At the DD-r²SCAN level, a vanadium dopant on a Ga site in InGaZnO₄ [P2/m, no. 10] (cation-ordered cell, M = 0 μB at charge +2, M = 1 μB at charge +1) shows a ΔQ (+2/+1) of 2.54 amu^½ Å and a maximum atomic displacement between charge states +2 and +1 of 0.14 Å.
At the PBEsol ΔSCF on r²SCAN+rVV10 geometries level, a C atom (in C3H9Si; bonded to 3 H and Si; one of 3 alike) of the adsorbed product of the step O-H* + SiMe3(NMe2) → O-SiMe3* + HNMe2 on Si(100)-(2×1) with one OH and one H coadsorbed on each dimer in a non-alternating arrangement along the row (coverage 0.85 × 10¹⁴ cm⁻²) (remark: its lab check passed, but had no case like this; the product may have lower forms) shows a C 1s binding energy (referenced to the vacuum level of the adsorbate-free surface, calibrated to one measured line) of 288.61 eV.
At the rev-vdW-DF2 level, an ordered monolayer of the silanetriol C6H7F9O3Si (O-H* + R-Si(OH)3 → O-Si(OH)2R* + H2O, R = 1H,1H,2H,2H-perfluorohexyl) on (101) face of α-cristobalite (SiO₂) bearing 4.9 single silanol groups per square nanometre (2.45 molecules/nm², 1 per cell) (remark: not checked against measurements; the silanes aren't cross-linked) shows an average reaction energy per adsorbate (uncoated surface and gas as reference, negative = favourable) of -1.17 eV and an area-normalized reaction energy with respect to the uncoated substrate and the vapor (negative values favorable) of -2.9 eV/nm².
At the r²SCAN on r²SCAN+rVV10 geometries level, a C atom (bonded to 2 H and O, and to Ru of the surface) of intact adsorbed HCHO on clean Ru(0001) (coverage 0.99 × 10¹⁴ cm⁻²) shows a ground-state partial charge on C from Bader analysis of 0.31 e, a Bader charge of C with the core hole (hole charge included) of -0.56 e and an adsorbate Bader electron gain in the core-hole state (overstates charge transfer) of 0.78.
At the r²SCAN+rVV10 level, a free-standing (-101) film of 8 cation layers cut from monoclinic (P21/c) HfO2 (with 1 × (O replaced by NH) on each face per 35 Å² cell) (remark: not checked against measurements) shows a percentage change from bulk in the separation of cation layers 1 and 2 (labelled from the surface inwards, mean of upper and lower faces) of -8.5 %, a percentage change from bulk in the separation of cation layers 2 and 3 (labelled from the surface inwards, mean of upper and lower faces) of 0.0 %, a percentage change from bulk in the separation of cation layers 3 and 4 (labelled from the surface inwards, mean of upper and lower faces) of 0.7 % and a percentage change from bulk in the separation of cation layers 4 and 5 (labelled from the surface inwards, mean of upper and lower faces) of -0.9 %.